Calculated properties

compound  symmetry  method  result
LaAg6Zn2  P4/mmm, #123  DFT (r2SCAN)  interband ε2 (3 eV) 3.8; interband ε2 (5 eV) 5.0
LaCdNpO6  P-31c, #163  DFT (r2SCAN)  electrons per atom (filled shells, Np 6d) 1.7; band centre from the valence band top (filled shells, Np 6d) -3.29 eV; electrons per atom (filled shells, Np 5f) 3.5; band centre from the valence band top (filled shells, Np 5f) -1.98 eV; electrons per atom (filled shells, O 2p) 4.6; band centre from the valence band top (filled shells, O 2p) -1.92 eV
Zr2Fe2Al  Cmmm, #65  r2SCAN with spin–orbit coupling  magnetic anisotropy constant 1.26 MJ/m³; magnetic anisotropy energy 0.34 meV per magnetic atom; magnetic anisotropy field 7.3 T; magnetic hardness parameter 2.89; bound on the energy product 38 kJ/m³; spin magnetisation 0.44 T
Tl2CuI2F2  P-1, #2  r2SCAN+rVV10  hole mass (along [110]) 0.41 m_e; hole mass (at 23° from a) 1.6 m_e; hole mass (at 8° from the normal to the ab plane) 5.9 m_e